GGA-PBEsol gives a neutral Te-on-In antisite defect (TeIn) in NaCl-type InTe (32-atom cell) an avg. 1NN radial relaxation around the defect (+ outward, − inward) of 0.092 angstrom and a greatest distance moved by any host atom of 0.092 angstrom. GGA-PBEsol predicts that a neutral Mg-on-Li antisite (site 1 of 6) in Li11Mg in P-6m2 (48-atom cell) has an avg. 1NN radial relaxation around the defect (+ outward, − inward) of -0.003 angstrom and a greatest distance moved by any host atom of 0.017 angstrom. LDA gives a neutral Na vacancy defect (VNa) in Na2ClBr in R-3m (28-atom cell) an avg. 1NN radial relaxation around the defect (+ outward, − inward) of 0.058 angstrom and a greatest distance moved by any host atom of 0.132 angstrom. GGA-PBEsol gives a neutral Na vacancy defect (VNa) (4-fold site) in Na3CuO2 in Ibam (24-atom cell) an avg. 1NN radial relaxation around the defect (+ outward, − inward) of 0.009 angstrom and a greatest distance moved by any host atom of 2.407 angstrom. GGA-PBEsol gives a neutral Zn vacancy (site 2 of 3) in Zn3InAlO6 in R3m (33-atom cell) an avg. 1NN radial relaxation around the defect (+ outward, − inward) of 0.255 angstrom and a greatest distance moved by any host atom of 0.316 angstrom. GGA-PBEsol predicts that a neutral Ti vacancy defect (VTi) in LiSrTiH6 in F-43m (36-atom cell) has an avg. 1NN radial relaxation around the defect (+ outward, − inward) of 0.206 angstrom and a greatest distance moved by any host atom of 0.523 angstrom. GGA-PBEsol predicts that a neutral O vacancy defect (VO) (next to 1 Cd and 3 In) in InGaCdO4 in R3m (28-atom cell) has an avg. 1NN radial relaxation around the defect (+ outward, − inward) of -0.090 angstrom and a greatest distance moved by any host atom of 0.410 angstrom. GGA-PBE gives a neutral Ge vacancy defect (VGe) (next to 1 Ge and 3 Si) in GeSi3 in P3m1 (36-atom cell) an avg. 1NN radial relaxation around the defect (+ outward, − inward) of -0.445 angstrom and a greatest distance moved by any host atom of 0.551 angstrom. GGA-PBEsol predicts that a neutral Ge-on-Ca antisite (site 2 of 2) in Ca2GeO4 in P21/c (28-atom cell) has an avg. 1NN radial relaxation around the defect (+ outward, − inward) of 0.070 angstrom and a greatest distance moved by any host atom of 0.452 angstrom. GGA-PBEsol predicts that a neutral N vacancy in zinc-blende GaN in F-43m (32-atom cell) has an avg. 1NN radial relaxation around the defect (+ outward, − inward) of -0.048 angstrom and a greatest distance moved by any host atom of 0.048 angstrom. GGA-PBE predicts that a neutral Mo vacancy defect (VMo) (site 1 of 2) in TaMoN2 in P3m1 (32-atom cell) has an avg. 1NN radial relaxation around the defect (+ outward, − inward) of 0.046 angstrom and a greatest distance moved by any host atom of 0.164 angstrom. GGA-PBEsol gives a neutral Ga vacancy (site 4 of 6) in Ga6PAs2Sb3 in Pm (24-atom cell) an avg. 1NN radial relaxation around the defect (+ outward, − inward) of -0.149 angstrom and a greatest distance moved by any host atom of 0.296 angstrom. GGA-PBE predicts that a neutral Ru-on-Al antisite defect (RuAl) in RuAl2 in I4/mmm (27-atom cell) has an avg. 1NN radial relaxation around the defect (+ outward, − inward) of -0.009 angstrom and a greatest distance moved by any host atom of 0.286 angstrom. r2SCAN+rVV10 gives a neutral Te-on-W antisite defect (TeW) (next to 3 S and 3 Te) in W2SSeTe2 in P3m1 (24-atom cell) an avg. 1NN radial relaxation around the defect (+ outward, − inward) of 0.247 angstrom and a greatest distance moved by any host atom of 0.532 angstrom. PBE+D3(BJ) predicts that a neutral In-on-Ga antisite defect (InGa) in In3GaTeSe3 in P3m1 (32-atom cell) has an avg. 1NN radial relaxation around the defect (+ outward, − inward) of 0.119 angstrom and a greatest distance moved by any host atom of 0.204 angstrom. GGA-PBE gives a neutral Al vacancy (site 4 of 4) in Al4HfZrC5 in R3m (33-atom cell) an avg. 1NN radial relaxation around the defect (+ outward, − inward) of 0.140 angstrom and a greatest distance moved by any host atom of 0.145 angstrom. GGA-PBE gives a neutral Si-on-Ni antisite defect (SiNi) in CoNi3Si8 in Pm-3m (24-atom cell) an avg. 1NN radial relaxation around the defect (+ outward, − inward) of 0.083 angstrom and a greatest distance moved by any host atom of 0.083 angstrom. PBE+D3(BJ) gives a neutral vanadium-on-Mo antisite defect in MoVSSe3 in P3m1 (24-atom cell) an avg. 1NN radial relaxation around the defect (+ outward, − inward) of -0.045 angstrom and a greatest distance moved by any host atom of 0.051 angstrom. r²SCAN gives a neutral Sb vacancy defect (VSb) in pyrite-type PtSb2 in Pa-3 (24-atom cell) an avg. 1NN radial relaxation around the defect (+ outward, − inward) of -0.022 angstrom and a greatest distance moved by any host atom of 0.279 angstrom. GGA-PBEsol gives a neutral Te vacancy defect (VTe) in wurtzite CdTe in P63mc (36-atom cell) an avg. 1NN radial relaxation around the defect (+ outward, − inward) of -0.375 angstrom and a greatest distance moved by any host atom of 1.168 angstrom. GGA-PBEsol predicts that a neutral Ge vacancy (site 1 of 2) in GeSi2N4 in Pm (28-atom cell) has an avg. 1NN radial relaxation around the defect (+ outward, − inward) of 0.002 angstrom and a greatest distance moved by any host atom of 0.208 angstrom. GGA-PBEsol gives a neutral N vacancy in MoN in P3m1 (36-atom cell) an avg. 1NN radial relaxation around the defect (+ outward, − inward) of -0.006 angstrom and a greatest distance moved by any host atom of 0.067 angstrom. GGA-PBEsol gives a neutral O vacancy (site 3 of 6) in monoclinic WO3 in P21/c (32-atom cell) an avg. 1NN radial relaxation around the defect (+ outward, − inward) of 0.034 angstrom and a greatest distance moved by any host atom of 0.336 angstrom. GGA-PBEsol gives a neutral In vacancy defect (VIn) in InAlCTe in R3m (28-atom cell) an avg. 1NN radial relaxation around the defect (+ outward, − inward) of 0.418 angstrom and a greatest distance moved by any host atom of 0.418 angstrom. LDA predicts that a neutral O vacancy defect (VO) (next to 1 Ti) in Pb2ZrTiO6 in P4mm (30-atom cell) has an avg. 1NN radial relaxation around the defect (+ outward, − inward) of 0.179 angstrom and a greatest distance moved by any host atom of 0.179 angstrom. PBE+D3(BJ) gives a neutral Te-on-Se antisite defect (TeSe) (site 2 of 7) in Nb4Se7Te in P3m1 (36-atom cell) an avg. 1NN radial relaxation around the defect (+ outward, − inward) of 0.071 angstrom and a greatest distance moved by any host atom of 0.079 angstrom. GGA-PBEsol predicts that a neutral In vacancy defect (VIn) (6-fold site) in InGaO3 in Cm (30-atom cell) has an avg. 1NN radial relaxation around the defect (+ outward, − inward) of 0.210 angstrom and a greatest distance moved by any host atom of 0.750 angstrom. PBE+D3(BJ) predicts that a neutral S vacancy (site 3 of 4) in W3MoS8 in Pmm2 (24-atom cell) has an avg. 1NN radial relaxation around the defect (+ outward, − inward) of -0.037 angstrom and a greatest distance moved by any host atom of 0.047 angstrom. GGA-PBE gives a neutral C vacancy defect (VC) (next to 2 Ta and 4 Zr) in ZrTaC2 in P4/mmm (32-atom cell) an avg. 1NN radial relaxation around the defect (+ outward, − inward) of 0.080 angstrom and a greatest distance moved by any host atom of 0.151 angstrom. r²SCAN predicts that a neutral Ge vacancy (next to 2 Ge and 2 Si) in Sn2Ge3Si3 in Pm (32-atom cell) has an avg. 1NN radial relaxation around the defect (+ outward, − inward) of -0.633 angstrom and a greatest distance moved by any host atom of 2.248 angstrom. GGA-PBEsol predicts that a neutral Zn vacancy defect (VZn) (4-fold site) in NaScZn4N4 in P2/m (30-atom cell) has an avg. 1NN radial relaxation around the defect (+ outward, − inward) of 0.147 angstrom and a greatest distance moved by any host atom of 0.317 angstrom. GGA-PBE predicts that a neutral Au vacancy defect (VAu) in PdAu in R-3m (32-atom cell) has an avg. 1NN radial relaxation around the defect (+ outward, − inward) of -0.050 angstrom and a greatest distance moved by any host atom of 0.074 angstrom.